Crystal & Symmetry & Case & Functional & Remark & Result & observed \\
\hline
Hf$_2$ZrTi$_5$N$_8$ & R3m & C$_{\mathrm{N}}$ center (site 2 of 8), 4.17% C & r2SCAN+SOC & - & density of states within about 0.4 eV of the Fermi energy 0.371 states/eV per atom & - \\
RbAu$_3$Si (11-20) surface & R3m & 17.0 Å film & DFT (PBEsol) & - & vacuum work function 3.30 eV & - \\
V3PtS7Te & R3m & - & rMGGAC & - & net magnetization 0.30 μB per atom & - \\
PtNi6Ge & P-6m2 & neutral Ni vacancy (site 1 of 2), 24-atom cell & DFT (PBEsol) & - & density of states within about 0.4 eV of the Fermi energy 1.429 states/eV per atom; spin polarization around the Fermi energy -20.88 %; net magnetic moment of the simulation cell (spin only) 4.826 Bohr magnetons; largest on-site spin moment 0.314 Bohr magnetons & - \\
BaZn5 & Cmcm & La substituting for Ba, 1 in 4 & hybrid DFT (HSE06) & - & substitution energy E$_{sub}$ -0.46 eV & - \\
Rb$_2$HfF$_6$ (11-20) surface & P-3m1 & 12.2 Å film & DFT-LDA & - & CBM depth below vacuum 1.69 eV & - \\
RhAsS & P213 & (001) surface, 11.5 Å film & r2SCAN+D3(BJ) & - & calculated bandgap energy 0.42 eV & bulk RhAsS (phase not stated): band gap = 1.2 eV \\
Ga & Cmcm & (010) surface, 4.0 Å film & hybrid DFT (HSE06) & - & calculated bandgap energy 0.00 eV & bulk Ga (Cmce): band gap = 0 eV (a metal, no gap) \\
Ti$_3$MoRh$_2$ (110) surface & P4/mmm & 8.8 Å film & HSE12s & - & calculated bandgap energy 0.00 eV & - \\
PrRu2P2 (praseodymium ruthenium phosphide) & I4/mmm & yttrium replacing praseodymium, 1 in 5 & DFT (r2SCAN) & - & density of states within about 0.4 eV of the Fermi energy 0.575 states/eV per atom; spin polarization around the Fermi energy 35.92 %; net magnetic moment of the simulation cell (spin only) 9.232 Bohr magnetons; largest on-site spin moment 2.036 Bohr magnetons & - \\
InAl$_3$P$_2$Sb$_2$ & C2 & - & DFT (PBEsol) & - & conduction-band effective mass 0.35 m0 & - \\
MgZn3Se2Te2 & Cm & P substituting for Te (next to 2 Mg and 2 Zn), 25% P & hybrid DFT (HSE06) & - & calculated largest energy gap near the Fermi level 1.416 eV; calculated highest occupied to lowest unoccupied eigenvalue gap 0.000 eV & - \\
Pt$_5$AlSn & P4/mmm & neutral Vac$_{\mathrm{Al}}$ center, 28-atom cell & hybrid DFT (HSE06) & - & density of states within about 0.4 eV of the Fermi energy 0.492 states/eV per atom & - \\
Au$_3$In$_4$ & I-43d & - & r2SCAN+SOC & doubtful & density of states within about 0.4 eV of the Fermi energy 0.285 states/eV per atom & - \\
BaRh$_2$Sb (11-20) surface & R-3m & 4.5 Å film & r2SCAN+rVV10+SOC & - & surface energy σ 1.21 J/m² & - \\
ZrGeO4 & C2/c & Cu substituting for Zr, 1 in 4 & DFT (r2SCAN) & - & net magnetic moment of the simulation cell (spin only) 3 Bohr magnetons; largest on-site spin moment 0.939 Bohr magnetons & - \\
RuCuAl6 & P2/m & neutral Ru vacancy, 32-atom cell & N12 & - & density of states within about 0.4 eV of the Fermi energy 0.420 states/eV per atom & - \\
Sr$_2$OTe & Cmcm & - & DFT-LDA & doubtful: it includes the strain energy of another functional's geometry & enthalpy of formation -2.31 eV atom⁻¹ & - \\
Ga$_3$Al$_2$N$_2$Sb$_3$ (010) surface & Cm & 5.7 Å film & DFT-LDA & - & surface energy σ 0.42 J/m² & - \\
ScInO$_3$ & R-3 & Cl$_{\mathrm{O}}$ center, 16.7% Cl & hybrid DFT (HSE06) & - & calculated highest occupied to lowest unoccupied eigenvalue gap 0.000 eV & - \\
L12 Ag$_3$In & - & Ga$_{\mathrm{In}}$ center, 1 in 8 & hybrid DFT (HSE06) & doubtful & density of states within about 0.4 eV of the Fermi energy 0.289 states/eV per atom & - \\
Rb$_5$CuSb$_2$ & R-3m & - & DFT (PBEsol) & - & calculated bandgap energy 0.68 eV & - \\
Sr4IrO6 & R-3c & Pb substituting for Ir, 1 in 4 & DFT-LDA & - & calculated largest energy gap near the Fermi level 1.026 eV; calculated highest occupied to lowest unoccupied eigenvalue gap 0.000 eV & - \\
PdNi$_7$Ge$_2$Si$_6$ & Pm & neutral Vac$_{\mathrm{Ni}}$ center (next to 2 Ni, 2 Pd and 6 Si), 32-atom cell, from the pure elements & DFT (r2SCAN) & - & E$_{form}$ 2.24 eV & - \\